DFT results

amorphous HfO2 with 6.7 F per nm², reaction F* + MoO2Cl2 → MoO2FCl2* (bound by one of its O in the place of that F), 1.19 nm² cell by r2SCAN+rVV10 (remark: not checked against measurements; one patch of a glass that a learned potential made; the slab has a lower form) -> adsorbed-product state energy with respect to the isolated reactants -1.02 eV
pristine (100) surface of TiN, reaction SiMe2(nOct)(NMe2) → SiMe2(nOct)* + NMe2* (SiMe2(nOct)(NMe2) = (dimethylamino)dimethyl(octyl)silane), 1.78 nm² of surface per supercell by rev-vdW-DF2//r2SCAN+rVV10 (remark: not checked against measurements) -> E(adsorbed products) − E(separated reactants), with the surface annealed -0.72 eV
product state of O-H* + Ru(EtCp)(NC4H4) → O-Ru(EtCp)* + pyrrole on a-SiO$_2$ at 4.1 OH nm⁻², H2 adsorbed, 1.45 nm² of surface per supercell by r2SCAN+rVV10 (remark: not checked against measurements; one patch of a glass that a learned potential made; the precursor's own reaction is doubtful; the slab has a lower form) -> ΔE$_{ads}$ for the molecularly adsorbed state (negative = stable) -0.45 eV